Computed values

Q: What does transition-state theory on r2SCAN+rVV10 (no better than guessing on published processes) give for the initial uptake of HfCl4 after the inhibitor dichlorodimethylsilane (100 Pa; a layer with a one-molecule gap in each cell wherever it stays) on bare W(110) versus amorphous Si3N4 with 4.3 NH2 and 4.3 NH per nm² (precursor at 10 Pa) (remark: this method missed its lab check on sticking probabilities; first steps on ideal surfaces, not a film's selectivity; one patch of a glass that a learned potential made; the limits are for a further step that takes 1 s or no time; the slab has a lower form; this approach missed its lab check on selectivity; uptake on Si3N4 is rough; uptake on W(110) may be too high)?
A: The lower limit of the common logarithm of the W(110)-to-Si3N4 uptake-rate ratio at 250 °C is 0.0 and the upper limit of log10 of the uptake rate on W(110) over that on Si3N4 at 250 °C is 1.2.